{"compound": "GaGeH3CO3", "space_group": "P-31c", "method": "G₀W₀@r2SCAN", "calculated fundamental band gap from G₀W₀ [eV]": 6.73}
{"compound": "Ca3Lu2O6", "space_group": "C2/m", "method": "r2SCAN meta-GGA", "ρ [g/cm³]": 5.95, "E_compound − E_competing phases [meV/atom]": 86, "cohesive energy of the solid [eV per atom]": 6.33}
{"compound": "Ca2HfO4", "space_group": "Pbca", "method": "r2SCAN meta-GGA", "total magnetic moment per atom [μB/atom]": 0.00}
{"compound": "ThFeP", "space_group": "P6_3/mmc", "method": "r2SCAN meta-GGA", "maximum on-site magnetic moment [Bohr magnetons]": 2.04, "spontaneous magnetization [T]": 0.00, "spin polarization ratio at the Fermi energy (absolute value) [%]": 0.00, "lowest energy among non-FM spin configurations, referenced to FM [meV per magnetic atom]": -29}
{"compound": "Ni12Au7Ga4", "space_group": "C2/m", "method": "r2SCAN meta-GGA", "rigidity modulus [GPa]": 38, "Young's modulus [GPa]": 105}
{"compound": "Ba9PbBi16O34", "space_group": "P1", "method": "r2SCAN meta-GGA", "ρ [g/cm³]": 7.67, "E_compound − E_competing phases [meV/atom]": 79, "cohesive energy of the solid [eV per atom]": 4.34}
{"compound": "Ba5Ge2Te2", "space_group": "Cmce", "method": "r2SCAN meta-GGA", "rigidity modulus [GPa]": 17, "Young's modulus [GPa]": 44}
{"compound": "Pd4Sb", "space_group": "C2/m", "method": "r2SCAN meta-GGA", "E_compound − E_competing phases [meV/atom]": 30, "density of states at the Fermi energy [per eV per atom]": 0.39}
{"compound": "Zr8Rh4PdCu3Sn8", "space_group": "P-4", "method": "r2SCAN meta-GGA", "rigidity modulus [GPa]": 57, "Young's modulus [GPa]": 149}
{"compound": "Lu2WO6", "space_group": "P2/c", "system": "spin polarization neglected", "method": "HSE06 hybrid DFT", "formation energy from the elements [eV per atom]": -3.08}
{"compound": "Pb4O3I2", "space_group": "Pbam", "method": "r2SCAN+rVV10", "formation energy from the elements [eV per atom]": -1.10}
{"compound": "NaBaB3O6", "space_group": "C2221", "method": "DFT (PBEsol)", "calculated electronic band gap [eV]": 4.61}